Simulation summary

hexagonal vanadium diboride, Ta incorporated on the vanadium sublattice, 1 in 8 / r2SCAN+SOC / substitutional energy 0.50 eV